Simulation summary

At the HSE level, N on O's site next to interstitial H in hexagonal La2O3 (space group P-3m1) (charge -1, spin 1/2, on the O site with 6 La at a mean 2.73 Å, about C3v symmetry, nucleus: La with 7 O at 2.30 to 2.78 Å, 4.6 Å from the atom with the most spin, mean of 3 alike) (remark: hardly checked against measurements for such a metal; this charge is never the stable one; the orbital term is left out, and may be large; the isotropic part lacks core polarization) shows a ¹³⁹La isotropic hyperfine coupling constant of 16.6 MHz and a ¹³⁹La dipolar hyperfine term A_dip (A∥ = A_iso + 2A_dip) of -0.30 MHz.